Calculated properties

## H-covered Si(111), reaction Si2H6(g) + H* → Si2H5* + H2(g) (exchange with a surface group; the molecule's Si atom gives one of its own H atoms to the leaving group, and takes the surface's) at a surface Si atom, 1.15 nm² cell
transition-state theory on HSE06-D3(BJ)//r²SCAN+rVV10 with a CCSD(T) cluster correction results
remark: not checked against measurements
log10 of the first-order rate constant in s⁻¹ for barrier crossing from the adsorbed state at 800 °C: 3.2